Task: estimate the r²SCAN+rVV10 result for SiHCl3 adsorbed on fluorinated anatase TiO2(101), with 5.2 terminal F and 5.2 bridging F per nm² (coverage 0.86 per nm², intact).
Answer: minimum nonbonded Cl(ads)···Ti(surf) distance 4.16 Å, largest Si-Cl bond length change, adsorbed minus free molecule 0.004 Å and largest Si-H bond length change, adsorbed minus free molecule 0.000 Å